Crystal; Space group; Case; Functional; Result
Ag₂CdSn; No. 156; biaxial ε_∥ = +3%, (10-10) plane; r²SCAN+rVV10; "electronic density of states near the Fermi level (within about 0.2 eV) 0.333 states/eV per atom; average Fermi velocity 9.737 10⁵ m/s"
sudburyite (palladium antimonide); No. 194; biaxial ε_∥ = +1.5%, (10-10) plane; revTPSS; "electronic density of states near the Fermi level (within about 0.2 eV) 0.453 states/eV per atom; total energy per atom referenced to zero strain 3.367 meV/atom; average in-plane stress (tensile positive) 1.690 GPa"
TiN; Fm-3m; on the lattice of VN; DFT-r2SCAN; "electronic density of states near the Fermi level (within about 0.2 eV) 0.356 states/eV per atom; average Fermi velocity 8.121 10⁵ m/s"
ordered Si₀.₅Ge₀.₅; No. 119; -; PBE+SOC; electronic density of states near the Fermi level (within about 0.2 eV) 0.372 states/eV per atom